aluminum indium gallium phosphide (AlInGa3P5) [Cm, no. 8] was studied in r2SCAN+D3(BJ) (remark: doubtful: it includes the strain energy of another functional's geometry), where its energy of mixing ΔE_mix (reference states: In2Ga3P5 and Al2Ga3P5, both in space group Imm2) equals 2.101 meV/atom.